DFT results

formula, symmetry, system, functional, remark, E_form [eV per atom]
monoclinic GeSe2O6, No. 14, -, PBE+D3(BJ), doubtful: it includes the strain energy of another functional's geometry, -1.05
tetragonal GeSb2Se2Te2, No. 119, -, DFT-PBE, -, -0.06
trigonal TaZrC2, No. 156, -, PW91, doubtful: it includes the strain energy of another functional's geometry, -0.83
trigonal Mo4Se5Te3, No. 156, -, optB86b-vdW, doubtful: it includes the strain energy of another functional's geometry, -0.49
orthorhombic Al2Ga2SbPAs2, No. 39, -, TPSS, doubtful: it includes the strain energy of another functional's geometry, -0.34
rhombohedral Bi4Pd4Hf2SrBa, No. 160, -, DFT-PBE, doubtful: it includes the strain energy of another functional's geometry, -0.61
orthorhombic CrTaN2, No. 44, -, vdW-DF-cx, -, -1.02
orthorhombic Al5CuRu2, No. 25, -, DFT-PBE, -, -0.43
WTaSe4, -, 2D sheet, DFT-PBE, -, -0.67
triclinic WFe6O12, No. 1, -, PBE+U, -, -1.76
hexagonal Ga2InSb3, No. 186, -, DFT (LDA), -, -0.10
hexagonal Al3EuCa2Si3, No. 194, -, PBE+U, -, -0.41